Simulation summary

S substituting for Cu at the (211) twin boundary in θ-CuAl2, with 1.36 solute atoms per square nanometre by r²SCAN (remark: not checked against measurements; may include another fault beside the boundary) => E_seg at the most stable site vs. the same site type in bulk CuAl₂ (negative if bound) -0.89 eV